Computed values

Cd replacing Ga at the I_2 fault, (0001) plane, in GaN (gallium mononitride) [P6_3mc] (charge -1) was studied in DFT (r2SCAN), where its Q_Bader(Cd), site nearest the fault plane equals 0.99 e, its d_min(Cd–X) at the site nearest the fault plane, X = any neighboring atom equals 2.171 Å, its Bader charge of Cd far from the fault equals 1.01 e and its nearest-neighbor distance of Cd far from the fault equals 2.178 Å. Ga-site Cd at the (111) ISF in GaSb (gallium(III) antimonide) [F-43m] (charge -1) was studied in DFT (r2SCAN), where its Q_Bader(Cd), site nearest the fault plane equals 0.30 e, its d_min(Cd–X) at the site nearest the fault plane, X = any neighboring atom equals 2.761 Å, its Bader charge of Cd far from the fault equals 0.29 e and its nearest-neighbor distance of Cd far from the fault equals 2.751 Å. an extra Cd atom in hydrogenated amorphous silicon nitride (SiN:H) with 20% H (charge 0, mean over cells) was studied in DFT (r2SCAN) (remark: the glass is a bond-switching model), where its Bader atomic charge of Cd at the migration starting point equals 0.42 e, its total magnetic moment in the initial state of migration equals 0 Bohr magnetons, its nearest-neighbor distance of Cd in the initial state of migration equals 2.39 Å and its initial-state strain energy of the glass matrix for migration equals 1.69 eV. Cd substituting for Zn at an IDB*-type inversion domain boundary on (10-10) in ZnO (zinc monoxide) [P6_3mc] (charge 0) was studied in DFT (r2SCAN), where its Q_Bader(Cd), site nearest the fault plane equals 1.22 e, its d_min(Cd–X) at the site nearest the fault plane, X = any neighboring atom equals 2.14 Å, its Bader charge of Cd far from the fault equals 1.22 e, its nearest-neighbor distance of Cd far from the fault equals 2.16 Å and its defect relaxation volume away from the fault, in the bulk-like region equals 7.6 Å³. Cd on Pt's site at the top of the slip by 1/6[11-2] on (111) in Pt [Fm-3m] was studied in DFT (r2SCAN), where its Q_Bader(Cd), site nearest the fault plane equals 0.75 e, its d_min(Cd–X) at the site nearest the fault plane, X = any neighboring atom equals 2.797 Å, its Bader charge of Cd far from the fault equals 0.76 e, its nearest-neighbor distance of Cd far from the fault equals 2.798 Å and its defect relaxation volume away from the fault, in the bulk-like region equals 2.8 Å³. Within DFT (r2SCAN), Cd replacing W at the peak of the γ-surface path for a 1/2[11-1] displacement on (112) in W (wolfram) [Im-3m] is found to have a Q_Bader(Cd), site nearest the fault plane of -0.19 e, a d_min(Cd–X) at the site nearest the fault plane, X = any neighboring atom of 2.741 Å, a Bader charge of Cd far from the fault of -0.13 e, a nearest-neighbor distance of Cd far from the fault of 2.802 Å and a defect relaxation volume away from the fault, in the bulk-like region of 2.6 Å³. Within DFT (r2SCAN), Cd substituting for Al at an IDB*-type inversion domain boundary on (10-10) in AlN (aluminium nitride) [P6_3mc] (charge -1) is found to have a Q_Bader(Cd), site nearest the fault plane of 0.96 e, a d_min(Cd–X) at the site nearest the fault plane, X = any neighboring atom of 2.126 Å, a Bader charge of Cd far from the fault of 0.96 e and a nearest-neighbor distance of Cd far from the fault of 2.159 Å. Within DFT (r2SCAN), Cd replacing Ru at the I_2 fault, (0001) plane, in Ru (elemental ruthenium) [P6_3/mmc] is found to have a Q_Bader(Cd), site nearest the fault plane of 0.26 e, a d_min(Cd–X) at the site nearest the fault plane, X = any neighboring atom of 2.758 Å, a Bader charge of Cd far from the fault of 0.26 e, a nearest-neighbor distance of Cd far from the fault of 2.719 Å and a defect relaxation volume away from the fault, in the bulk-like region of 5.0 Å³. Cd on B's site at the coherent twin boundary on (111) in BN [F-43m] (a rotation twin, charge -1) was studied in DFT (r2SCAN), where its Q_Bader(Cd), site nearest the fault plane equals 1.08 e, its d_min(Cd–X) at the site nearest the fault plane, X = any neighboring atom equals 1.934 Å, its Bader charge of Cd far from the fault equals 1.08 e and its nearest-neighbor distance of Cd far from the fault equals 1.938 Å. Within r2SCAN+rVV10, lone Cd atom on a substrate-free pristine 1H-WSe2 single layer (where it lands) is found to have an atoms-in-molecules (AIM) charge on Cd of 0.06 e, a Hirshfeld spin moment of Cd of 0.00 Bohr magnetons, a M_tot of 0 Bohr magnetons and a nearest-neighbour Cd–Se distance of 3.55 Å. Within DFT (r2SCAN), an interstitial Cd impurity in carbon-doped silicon oxide (SiCOH) with 2 CH3 per 3 Si (charge 0, mean over cells) (remark: the glass is a bond-switching model) is found to have a Bader charge of Cd at the transition state of migration of 0.10 e, a net spin moment at the transition state of migration of 0 Bohr magnetons, a NN distance of Cd (migration transition state, TS) of 2.69 Å and a glass strain energy at the top of the migration barrier of 0.33 eV. one Cd atom on free-standing monolayer h-BN with a single N vacancy (where it lands from above) was studied in r2SCAN+rVV10, where its atoms-in-molecules (AIM) charge on Cd equals 0.04 e, its Hirshfeld spin moment of Cd equals 0.40 Bohr magnetons, its M_tot equals 1 Bohr magnetons and its nearest-neighbour Cd–B distance equals 2.52 Å. Cd replacing Rh at the peak of the γ-surface path for a 1/6[11-2] displacement on (111) in Rh (elemental rhodium) [Fm-3m] was studied in DFT (r2SCAN), where its Q_Bader(Cd), site nearest the fault plane equals 0.45 e, its d_min(Cd–X) at the site nearest the fault plane, X = any neighboring atom equals 2.692 Å, its Bader charge of Cd far from the fault equals 0.46 e, its nearest-neighbor distance of Cd far from the fault equals 2.732 Å and its defect relaxation volume away from the fault, in the bulk-like region equals 4.7 Å³. Within DFT (r2SCAN), interstitial Cd in amorphous SiO2 (charge +1, mean over cells' lowest sites) (remark: a learned potential made the glass) is found to have an atoms-in-molecules (AIM) charge on Cd of 0.86 e and a M_tot of 1 Bohr magnetons. a single Cd atom on freestanding graphene with a four-atom vacancy (one C atom and its three neighbours missing) (where it lands) was studied in r2SCAN+rVV10, where its atoms-in-molecules (AIM) charge on Cd equals 0.04 e, its Hirshfeld spin moment of Cd equals 0.01 Bohr magnetons, its M_tot equals 0.99 Bohr magnetons and its nearest-neighbour Cd–C distance equals 3.71 Å. an interstitial Cd atom in amorphous hydrogenated silicon carbonitride, a-SiCN:H, containing 39 at.% H (charge 0, mean over cells' lowest sites) was studied in DFT (r2SCAN) (remark: the glass is a bond-switching model), where its atoms-in-molecules (AIM) charge on Cd equals 0.17 e and its M_tot equals 0 Bohr magnetons. Within DFT (r2SCAN), cleavage along a (111) plane doped with Cd at Al sites in Al (aluminium) [Fm-3m] (3.63 Cd per nm² or 1 per 4 primitive cells of the plane, neutral cell, cut between atomic planes 2.30 Å apart, with Cd on the relaxed surface after cleaving) is found to have a partial charge on cadmium from Bader analysis of -0.35 e, a shortest Cd-Al interatomic distance of 2.875 Å and a height of cadmium relative to the outermost substrate atom of 0.56 Å.